Calculated properties

formula	symmetry	method	result
rhombohedral Sr4NiRe2O12	R-3m	hybrid DFT (HSE06)	high-frequency dielectric constant 4.52; RI 2.13; optical birefringence 0.019; reflectance in the transparent region below the gap 0.130; optical polarizability 30.4 Å³ per formula unit
orthorhombic silver(I) thiocyanate	-	DFT (r2SCAN)	heat capacity per unit mass at constant volume and 298 K 0.475 J/g·K